Simulation summary

Task: estimate the r²SCAN result for an In atom (neighbours O at 2.09, 2.14, 2.15, 2.18 and 2.31 Å; nearest metal Ga at 3.06 Å; 2.05 Å from the defect) at an O vacancy (charge +1; the missing O was bonded to 2 In and 1 Zn; nearest metals In at 2.0 Å, In at 2.1 Å, Zn at 2.1 Å, Ga at 2.9 Å and Zn at 3.4 Å) in amorphous InGaZnO₄ cooled from the melt at 3 K/ps (remark: a learned potential made the glass; this form is never the stable one in HSE06).
Answer: s-projected atomic spin population (PAW sphere) 0.031 electrons, p-electron spin moment of the atom within its PAW sphere 0.022 electrons and n_d↑ − n_d↓ in the atom's PAW sphere 0.008 electrons